DFT results

compound, space group, system, method, remark, result
Pb8CrZr7O24, Pm-3m, -, r2SCANh, -, energy of formation -2.53 eV/atom
Hf3NbO, Pm-3m, (310) surface, r2SCAN+rVV10, -, surface energy 2.39 J/m2
CoNbO4, "C2/m, No. 12", -, evGW0, -, calculated band gap 2.19 eV
Y16PdAl15O48, "P-1, No. 2", (1-11) face, GGA-PBEsol, may be polar, surface energy 1.53 J/m2
YMgCu10, Pmmm, -, r²SCAN, -, density 7.37 g/cm³; energy above competing phases 31 meV/atom; cohesive energy 3.83 eV/atom; states at Fermi level 0.38 per eV per atom
TbNi4Si, "Cmmm, No. 65", -, r²SCAN, -, volume 13.3 Å³/atom
Dy2Ir2Sn, C2/c, -, r²SCAN, -, shear modulus 40 GPa; Young's modulus 109 GPa
wurtzite-stannite Cu2ZnGeS4, Pmn21, -, r²SCAN, -, energy of the cheapest swap of two unlike atoms 0.19 eV
Nb3Te4, P63/m, (12-30) surface, GGA-PBEsol, -, surface energy 0.71 J/m2
Sc5Ge2Se2, "Cmce, No. 64", -, r2SCAN+rVV10, -, shear modulus 49 GPa; Young's modulus 123 GPa
HfTaC2, "R-3m, No. 166", (10-14) face, the study of adsorption in HSE06 (starting from r2SCAN's structures), -, adsorption energy of H by HSE06 0.03 eV; adsorption energy of S by HSE06 -0.90 eV; adsorption energy of H less that of S by HSE06 0.92 eV
Sc3InO, "Pm-3m, No. 221", -, r²SCAN, -, density 5.06 g/cm³; cohesive energy 5.08 eV/atom; states at Fermi level 0.648 per eV per atom
Zn4Ta2O9, "P-3c1, No. 165", (0001) face, r²SCAN, -, semilocal electron affinity 2.58 eV; semilocal ionisation energy 6.18 eV
Y8MnSc7O24, "P-1, No. 2", -, r2SCAN0, -, energy of formation -3.81 eV/atom
Ba5(AsO4)3F, P63/m, -, r2SCAN+rVV10, -, volume 17.4 Å³/atom
Nd2Rh4In3, "Cmce, No. 64", (111) face, r²SCAN, -, surface energy 1.33 J/m2
Ba24Zr5VO36, "P-1, No. 2", -, r²SCAN, -, shear modulus 39 GPa; Young's modulus 101 GPa
TaNi3Pt4, I4/mmm, -, "r2SCAN, from the Fermi surface", -, mean plasma frequency 2.84 eV
Cd2Sn2Sb3As, "C2, No. 5", start: HSE06, GW (G₀W₀@HSE06), -, calculated band gap 0.12 eV
Cu2CdGeTe2S2, "Pmn21, No. 31", (110) face, r²SCAN, -, surface energy 0.23 J/m2
Sc2CoAl4Ge2, "I4/mmm, No. 139", -, r²SCAN, -, shear modulus 70 GPa; Young's modulus 172 GPa
Li2CuGa2, R-3m, -, r²SCAN, -, volume 13.5 Å³/atom
GeSiSe4, I-4, (112) surface, r²SCAN, -, surface energy 0.49 J/m2
NdAsTe, "Pnma, No. 62", (101) face, r2SCAN+rVV10, -, surface energy 0.87 J/m2